Computed values

orthorhombic PbSi2Ge3(010) (Imm2), 18.3 Å thick | PBEsol | surface energy 1.04 J/m²
orthorhombic BaSr2Zr2SnO9 (Cmmm) | PBEsol | volume 14.1 Å³ per atom
Fe4Co (C2/m), (100) surface, 10.4 Å film | PBEsol (remark: doubtful) | work function 4.66 eV
monoclinic W4FeCoB4 (C2/m) | PBE | density of states within about 0.4 eV of the Fermi level 0.528 states/eV per atom | energy of mixing from W2FeB2 and W2CoB2 in the Immm structure 0.808 meV/atom
GePb3C3Sn (Cm) | PBEsol | density of states within about 0.4 eV of the Fermi level 0.092 states/eV per atom
Ga2SeS (Pmn21), (100) surface, 7.5 Å film | HSE06@PBE | ionization energy 6.26 eV
2H-carborundum(10-10), film thickness: 13.3 Å, termination: H | PBE | electron affinity 2.35 eV
orthorhombic WCr2Si6 (C222) | PBEsol | elastic Debye temperature 689.5 K
IrO2, (001) film, about 10 Å thick, with Si for the outermost Ir | PBEsol | work function 6.71 eV
tetragonal Cu2TlSe2(101) (I4/mmm), 3.7 Å thick | PET-MAD-S 1.6 (machine-learned potential) | surface energy 0.37 J/m²
orthorhombic MoCo2B4(100) (Immm), 7.6 Å thick | revPBE | density of states within about 0.2 eV of the Fermi level 0.521 states/eV per atom
hexagonal SrCuP (P6_3/mmc), Se_P center, site fraction 1/8 | PET-OMat-S (machine-learned potential) | substitution energy -0.43 eV
oP10-iron tetraboride(010), 5.3 Å thick | PBEsol (remark: doubtful) | work function 5.94 eV
hexagonal TiAl (titanium monoaluminide) (P-6m2) | PBE (remark: doubtful: it includes the strain energy of another functional's geometry) | formation energy -0.25 eV per atom; vs observed: TiAl (P4/mmm): formation enthalpy -75 kJ/mol (298 K)
rhombohedral ordered Ge0.5Si0.5CrTe3 (R3), nanosheet, 1L | HSEsol | calculated band gap 1.08 eV
rhombohedral CdBe4S3Se2(11-20) (R3m), 5.4 Å thick | PBEsol | surface energy 0.49 J/m²
tetragonal ordered ZnSe0.2Te0.8(100) (I-4), 14.2 Å thick | PBE (remark: doubtful: it includes the strain energy of another functional's geometry) | surface energy 0.50 J/m²
triclinic ordered YTa0.5Nb0.5O4 (P1), P_O center (site 3 of 8), site fraction 1/16 | r2SCAN | net spin moment of the cell 1 μB | largest spin moment on one atom 0.229 μB
monoclinic Mg2CaCl6 (C2/m), nanosheet, 1L | HSE06 | electron affinity 2.08 eV
trigonal ordered In0.5Al0.5As (P-3m1), Sn_As center, doped with 25% tin | r2SCAN+D3(BJ) | density of states within about 0.4 eV of the Fermi level 0.288 states/eV per atom
monoclinic YScN2(010) (C2/m), 6.6 Å thick | PBEsol | electron affinity 2.17 eV
CsCl-type SiRu (Pm-3m) | PBEsol | formation energy -0.72 eV per atom; vs observed: SiRu (phase not stated): formation enthalpy -15.9 kcal/mol (298 K)
tetragonal ordered Na2Sr0.5Ca0.5V4O12 (P422) | PET-OMAD-S+D3(BJ) (machine-learned potential) | shear modulus (Hill average) 27.29 GPa | Young's modulus (Hill average) 68.77 GPa | highest zone-centre vibration of the computed cell 971.8 cm⁻¹ | energy of mixing from Na2SrV4O12 and Na2CaV4O12 in the P4/nbm structure 0.687 meV/atom | Poisson's ratio (Hill average) 0.260 | longitudinal speed of sound in a polycrystal 5.113 km/s
tetragonal CaHBr (calcium hydride bromide) (P4/nmm), nanosheet, N = 3 layers | HSE06@PBE | calculated smallest direct gap 5.484 eV
L10 NiFe(110) (P4/mmm), 5.3 Å thick | PBEsol (remark: doubtful) | spin polarisation near the Fermi level -66.42 %
trigonal Si3Ge2Sn(11-20) (P3m1), film thickness: 8.1 Å, termination: H | HSE06 | ionization energy 5.02 eV
ZrMoS3Te (P3m1), neutral Zr-on-Mo antisite, 24-atom cell | LDA (remark: doubtful: the average over energy may be far from the value at the Fermi level itself, and can even change the other way) | density of states within about 0.4 eV of the Fermi level 0.638 states/eV per atom
α-anhydrous cadmium sulfate (Pmn2_1) | HSE06@PBE | calculated widest gap near the Fermi level 5.212 eV | calculated gap between filled and empty levels 5.212 eV
monoclinic ordered In0.6Ga0.4P0.6As0.4 (Cm) | PBE | shear modulus (Hill average) 34.19 GPa | Young's modulus (Hill average) 86.10 GPa
orthorhombic ordered Zr0.5Ti0.5Si2 (Amm2), V_Si^{×} center (site 1 of 4), 30-atom supercell, elemental reference states | revPBE (remark: doubtful: it includes the strain energy of another functional's geometry) | formation energy 0.92 eV
rhombohedral GeBi2Te4 (R3m), nanosheet, 1L | LDA (remark: doubtful) | ionization energy 5.53 eV
HfZrO4 (I-4m2), Sc substituting for Hf, 1 in 5 | PBEsol (remark: doubtful) | substitution energy 3.00 eV